Simulation summary

[DFT-LDA] (110) rock-salt PbSe surface [Fm-3m, #225], 14.9 Å film (remark: doubtful): work function = 4.64 eV
[r2SCAN meta-GGA] (11-20) SnNiSb2 surface [R3m, #160], 8.3 Å film: work function = 4.55 eV
[DFT-LDA] (11-20) PbSiGe2 surface [R3m, #160], 8.5 Å film (remark: doubtful): work function = 4.73 eV
[DFT (PBE)] Pd, (001) slab, about 10 Å thick, with Cu for the outermost Pd: work function = 4.50 eV
[DFT (PBE)] (001) face-centered cubic Li surface, 12.9 Å film: work function = 3.18 eV [experimental value: Li (bcc, Im-3m): work function = 2.9 eV (polycrystal, field emission)]
[DFT (PBE)] (100) Cu5Pd surface [C2/m, #12], 6.3 Å film: work function = 4.85 eV
[DFT (PBE)] (001) MoGe surface [P2_13, #198], 10.0 Å film: work function = 4.22 eV
[DFT (PBE)] (101) NbS2 surface [P4_2/mnm, #136], 8.7 Å film: work function = 5.31 eV
[optB88-vdW] Ni2GeSi [Pmc21], (010) surface, 16.9 Å film: work function = 4.64 eV
[DFT (PBE)] CoTe2, (010) slab, about 9 Å thick: work function = 4.71 eV
[DFT (PBEsol)] HfPtSi2 [Pmn21], (100) surface, 6.2 Å film: work function = 4.45 eV
[DFT-LDA] Li2CuO2 [Immm], (010) surface, 3.6 Å film: work function = 3.05 eV
[optB88-vdW] (100) InNiPdSb surface [Pmn2_1, #31], 5.5 Å film: work function = 4.22 eV
[DFT (PBE)] VO2, (100) slab, about 9 Å thick, with S for the outermost O: work function = 5.90 eV
[DFT (PBE)] (10-10) MnBe2 surface [P6_3/mmc, #194], 3.6 Å film: work function = 4.60 eV
[DFT (PBEsol)] (001) B20 NiSi surface [P2_13, #198], 8.9 Å film: work function = 4.80 eV [experimental value: NiSi (Pnma): work function = 4.82 eV]